Computed values

formula, space group, system, method, remark, result, experiment
C24H12B2N4S4, P-1, P = 2 GPa, r²SCAN+D3(BJ), without LO-TO splitting, top zone-centre optical mode 3238 cm-1, -
BaSrSTe, R3m, -, HSE06, -, mean atomic volume 35.0 Å³/atom, -
EuZnIn, Imm2, -0.8% (001) biaxial strain, HSE06, -, electronic DOS in a window of about ±0.2 eV centered on the Fermi energy 0.293 states/eV per atom; spin polarization near the Fermi level 28.42 %; maximum local spin moment 7.037 μB; energy difference ΔE with respect to the unstrained lattice 0.884 meV per atom; direction-averaged in-plane stress σip (positive for tension) -0.700 GPa, -
MgMoF6, Fm-3m, -, r2SCAN, -, total magnetic moment per atom 0.25 μ_B/atom, -
PbH3Br, Cmc21, at 5 GPa, r²SCAN+D3(BJ), doubtful, reciprocal of the direction-averaged inverse hole effective mass 0.730 m₀, -
GaAl2Te3, C2/m, -, LDA, doubtful: it includes the strain energy of another functional's geometry, formation energy -0.32 eV atom⁻¹, -
WAl8, I4/mmm, -, HSE06, -, formation energy 0.00 eV atom⁻¹, -
MnFe3Ni12, P4/mmm, -0.5% [110] uniaxial strain, r2SCAN, -, total magnetic moment per atom 1.34 μ_B/atom, -
Ca3TiN3, Cmcm, -, SCAN+rVV10, -, electronic DOS in a window of about ±0.4 eV centered on the Fermi energy 0.201 states/eV per atom, -
WRhCoCu, F-43m, -, r²SCAN-L, -, formation energy 0.08 eV atom⁻¹, -
Na4WO5, I4, -, revTPSS, doubtful: it includes the strain energy of another functional's geometry, formation energy -1.90 eV atom⁻¹, -
CaPd4O8, R-3m, -3% biaxial strain in the (0001) plane, r2SCAN, "doubtful: the average over energy may be far from the value at the Fermi level itself, and can even change the other way", electronic DOS in a window of about ±0.4 eV centered on the Fermi energy 0.797 states/eV per atom, -
AgAu4PdSn2, Pm, "Pm-ordered, unlike-pair fraction 56%", SevenNet-l3i5 (machine-learned potential), -, configurational energy (Pmm2 ordering taken as zero) 4.401 meV per atom, -
MnNbRh2, P4/mmm, -, PBEsol, -, vt (polycrystal) 2.820 km s⁻¹; Debye temperature ΘD from the average sound velocity 387.8 K, -
Na2AgAuTe2, P-6m2, -, HSE06, without LO-TO splitting, top zone-centre optical mode 165 cm-1, -
FeTiAs, P-62m, -, rSCAN, doubtful: it relaxed to a cell whose proportions differ from the given one's by over 8%, formation energy -0.34 eV atom⁻¹, -
rutile VO2, -, -0.75% [110] uniaxial strain, revTPSS, -, total magnetic moment per atom 0.33 μ_B/atom, -
Y5SiSe4, I4/m, -, MACE-MPA-0 (machine-learned potential), without LO-TO splitting, top zone-centre optical mode 308 cm-1, -
Ta3Ir2PdGaAlIn, Pm, -, LDA, -, calculated electronic band gap 0.00 eV, -
MgIn2GaSn2, Ibam, -, PET-OMat-S (machine-learned potential), -, lowest q = 0 optical phonon frequency ν_opt (minus sign if imaginary) 23.06 cm-1, -
TiVF6, I4/mmm, at the lattice parameters of ZrVF6, PBEsol, -, maximum local spin moment 2.355 μB, -
InTe2, P-3m1, -, LDA, -, calculated electronic band gap 0.00 eV, -
Sc4TeS2, Cmcm, -, SevenNet-0 (machine-learned potential), without LO-TO splitting, top zone-centre optical mode 329 cm-1, -
SmScP2, R-3m, -, PBEsol+SOC, -, total magnetic moment per atom 1.28 μ_B/atom, -
ZrMn2Pd9, P4/mmm, +2.4% [100] uniaxial strain, PBEsol, -, mean atomic volume 14.9 Å³/atom, -
TiMn2Te6, C2/m, -, rev-vdW-DF2, -, distance from tellurium to the closest atom in its first coordination shell 2.648 Å; maximum distance from Te to its first-shell neighbors 2.765 Å, -
MgCdSnPbS4, I-4, -, LDA, -, reciprocal of the direction-averaged inverse hole effective mass 0.688 m₀, -
PbTa2O6, Pmma, -, mBEEF, -, CBM effective mass 0.66 m₀, -
ZnY2GeN4, I-42m, -, PBEsol, -, incompressibility 128 GPa, -
ZnSe, R3m, "+1.5% biaxial strain in the (0001) plane, other dimensions held", PBEsol, -, reciprocal of the direction-averaged inverse hole effective mass 0.236 m₀; energy difference ΔE with respect to the unstrained lattice 4.348 meV per atom; direction-averaged in-plane stress σip (positive for tension) 2.193 GPa, "unstrained ZnSe (zincblende, F-43m): hole mass 0.6 m_e (300 K)"
Pt2PdNi3, P2/m, -, PBEsol, -, total magnetic moment per atom 0.50 μ_B/atom, -
CrRh2Te4, C2/m, -2% biaxial strain in the (100) plane, r2SCAN, -, calculated electronic band gap 0.00 eV, -